Computed values

MoWSeTe$_3$, freestanding sheet by PW91+SOC (remark: doubtful: it includes the strain energy of another functional's geometry) → E$_{mix}$ (reference: W$_2$SeTe$_3$ and Mo$_2$SeTe$_3$ sheets of the same type) 2.885 meV/atom
MoW3Se2Te6, sheet by PW91+SOC (remark: doubtful: it includes the strain energy of another functional's geometry) → E$_{mix}$ (reference: W$_2$SeTe$_3$ and Mo$_2$SeTe$_3$ sheets of the same type) 1.231 meV/atom